Crystal  Case  Theory  Remark  ¹⁷O quadrupolar coupling constant C_Q [MHz]  η (EFG)
amorphous InGaZnO4  O atom (bonded to 1 Ga and 3 Zn; 2.96 Å from the defect) at an O vacancy holding one H (charge +1; as H on metal; the missing O was bonded to 2 In, 1 Ga and 1 Zn; nearest metals Ga at 1.7 Å, In at 2.4 Å, Zn at 2.6 Å, In at 2.8 Å and Zn at 3.2 Å)  DFT-r2SCAN  such values missed their lab check; a learned potential made the glass  -4.04  0.55